Computed values

Ag₂MoO₅ (space group C2/c) by r2SCAN shifted to the HSE06 gap => refractive index (589 nm, 7° from c) 1.60, n (E ∥ b, λ = 589 nm) 2.53, refractive index at 589 nm nearly normal to the bc plane 3.20
C30H34N8O8 (space group P-1) by r2SCAN+rVV10 shifted to the HSE06 gap => real part of the refractive index at 589 nm with the electric field 35° off the b axis 1.53, refractive index for 589 nm light polarised at an angle of 8° to the a-axis 1.85, refractive index (589 nm, 45° from c) 2.20
Tl₂NpO₂Cl₄ (space group C2/m) by r2SCAN+rVV10 shifted to the HSE06 gap => refractive index for 589 nm light polarised at an angle of 49° to the a-axis 2.00, n (E ∥ b, λ = 589 nm) 2.08, refractive index (589 nm, 39° from c) 2.09
CeYAsO₂ (space group I4mm) by r2SCAN shifted to the HSE06 gap => n(E ⊥ c) at 589 nm 1.45, refractive index n in the crystallographic c direction at λ = 589 nm 1.84
KMnCl₃·2H₂O (space group P1̄) by r2SCAN+U shifted to the HSE06 gap => real part of the refractive index at 589 nm with the electric field 29° off the b axis 1.60, refractive index (589 nm, 28° from c) 1.64, refractive index for 589 nm light polarised at an angle of 37° to the a-axis 1.67
SrCdAsF (space group P4/nmm) by r2SCAN shifted to the HSE06 gap => n(E ⊥ c) at 589 nm 3.31, refractive index n in the crystallographic c direction at λ = 589 nm 2.96
C₁₂H₁₈Cl₂N₂PdS (space group P1̄) by r2SCAN+rVV10 shifted to the HSE06 gap => refractive index (589 nm, 39° from c) 1.76, refractive index for 589 nm light polarised at an angle of 43° to the a-axis 1.86, real part of the refractive index at 589 nm with the electric field 41° off the b axis 1.92
LaCu3Te3 (space group R-3) by r2SCAN+rVV10 shifted to the HSE06 gap => n(E ⊥ c) at 589 nm 4.53, refractive index n in the crystallographic c direction at λ = 589 nm 4.94
K₂SiS₃ (space group C2/m) by r2SCAN+rVV10 shifted to the HSE06 gap => n (E ∥ b, λ = 589 nm) 1.90, refractive index n at 589 nm for polarisation normal to (100) 1.99, refractive index n in the crystallographic c direction at λ = 589 nm 2.00
TlPd₂S₃ (space group P3̄m1) by r2SCAN shifted to the HSE06 gap => n(E ⊥ c) at 589 nm 3.73, refractive index n in the crystallographic c direction at λ = 589 nm 2.81
Rb2HgZr3O8 (space group R3m) by r2SCAN shifted to the HSE06 gap => n(E ⊥ c) at 589 nm 1.98, refractive index n in the crystallographic c direction at λ = 589 nm 1.77
K₃RuCl₂F₆ (space group P3̄m1) by r2SCAN shifted to the HSE06 gap => n(E ⊥ c) at 589 nm 2.44, refractive index n in the crystallographic c direction at λ = 589 nm 1.73